Simulation summary

Nb2TiVO8 [Cm] (+1.5% uniaxial strain along [010], other dimensions held) was studied in PBEsol (remark: doubtful: the average over energy may be far from the value at the Fermi level itself, and can even change the other way), where its DOS near EF (about ±0.4 eV) equals 0.411 states/eV per atom and its spin polarization P close to the Fermi level equals 62.62 %. NbMoHf2O8 [Amm2] was studied in PW91, where its DOS near EF (about ±0.4 eV) equals 0.308 states/eV per atom, its spin polarization P close to the Fermi level equals -27.75 % and its largest single-site spin moment (m_max) equals 1.373 μ_B.